We ran LAK ΔSCF on r2SCAN geometries on an O atom (neighbours Zn at 1.95 Å (which has 4 O), Zn at 1.96 Å (5 O), In at 2.21 Å (6 O), In at 2.28 Å (6 O)) in a-InGaZnO4 at a low density of 5.53 g/cm³ (defect-free, melt-quenched sample 8) (remark: not checked against measurements; a learned potential made the glass) and found that its O 1s core-level shift (CLS) from the mean O binding energy in the pristine film is -0.83 eV.
When an O atom (in ClH2OSi; bonded to H and Si; accepting an H bond from O, donating an H bond to O) of the adsorbed product of the step O-SiHCl2* + H2O → O-SiHCl(OH)* + HCl (earlier: SiHCl3 binds at O-H and loses Cl as HCl) on α-cristobalite SiO2(101) surface with 4.9 single silanol groups per nm² (coverage = 0.61/nm2) is calculated with r2SCAN ΔSCF on r2SCAN+rVV10 geometries (remark: not checked against measurements; the product may have lower forms), the O 1s CLS relative to O coordinated to 2 H in an isolated H2O molecule is -1.44 eV, the O 1s CLS in the initial-state approximation, relative to O bonded to 2 H in an isolated H2O molecule is 0.71 eV and the O 1s BE shift due to final-state effects, referenced to O with 2 bonded H neighbors in H2O vapor is -2.15 eV.